First-principles data

We ran DFT-PBE on Cs<sub>10</sub>Ni<sub>2</sub>O<sub>4</sub>Te<sub>3</sub> (#47) and found that its formation energy is -0.97 eV/atom. When LiEu<sub>2</sub>ZnIn<sub>2</sub> (#187) is calculated with DFT-r2SCAN, the formation energy is -0.40 eV/atom.